iridium rhodium silicide IrRh2Si2 [No. 12] / RPA@r2SCAN / alloy formation enthalpy from the P-3m1 parent compounds Ir3Si2 and Rh3Si2: 8.664 meV/atom